First-principles data

Compound, Symmetry, Case, Method, Remark, Isotropic hyperfine coupling constant of ¹⁷⁷Hf [MHz], Dipolar ¹⁷⁷Hf hyperfine coupling constant T (A∥ = a_iso + 2T) [MHz]
monoclinic HfO2, P21/c, "W on Hf's site, charge +1, spin 1/2, about C1 symmetry, nucleus: Hf with 7 O at 2.04 to 2.28 Å, 3.41 Å from the atom with the most spin", DD-PBE0 on HSE06 geometries, hardly checked against measurements for such a metal; the isotropic part lacks core polarization, 7.28, 0.67
HfSiO4, I41/amd, "vacancy of O, charge -3, spin 1/2, about Cs symmetry, nucleus: Hf with 6 O at 2.20 to 2.74 Å, 1 Si at 2.53 Å and 1 Hf at 3.06 Å, with the most spin", PBEsol on HSE06 geometries, "hardly checked against measurements for such a metal; the state is in doubt; the orbital term is left out, and may be large; the isotropic part lacks core polarization", -23.2, 9.96
HfZrO4, Pc, "Ga on Hf's site, polar orthorhombic phase, Hf and Zr in alternate (001) planes, charge -2, spin 1/2, about C1 symmetry, nucleus: Hf with 7 O at 2.01 to 2.28 Å, 3.57 Å from the atom with the most spin", PBEsol on HSE06 geometries, this charge is never the stable one; the isotropic part lacks core polarization, 1.10, 0.76